First-principles data

* CsRbPtC2 (P3m1): r2SCAN meta-GGA electron band mass 0.35 m0
* Mg₂PbS₃ (P-3m1): WC electron band mass 0.38 m0
* CdGa₂HfO₆ (P-3m1): DFT-LDA electron band mass 0.29 m0
* Bi₃Sb₃S₄Te₅ (P1), 2D sheet, 2 layers: rVV10 electron band mass 0.12 m0
* CaBiO₂Br (P2₁/m): DFT (PBEsol) electron band mass 0.65 m0
* 4H-AgI (P6₃mc), 2D sheet, 4 layers: r2SCAN+D3(BJ) electron band mass 0.31 m0
* BaAu₂SiSe₄ (I222): r2SCAN-L electron band mass 0.29 m0
* Sb₂OSTe (C2/m): r2SCAN+D3(BJ) electron band mass 0.24 m0
* Bi₂PoSe₂ (R3m), 2D sheet, 1 layer: TASK electron band mass 0.12 m0
* ordered GaTe₀.₅S₀.₅ (P-3m1), 2D sheet, 1 layer: r2SCAN+D3(BJ) electron band mass 0.22 m0
* Zn₁₂Sb₅As₃O₂₄ (P1): HSE06 hybrid DFT electron band mass 2.19 m0
* WMo₂S₅Te (Cm), 2D sheet, 2 layers: rVV10 electron band mass 0.56 m0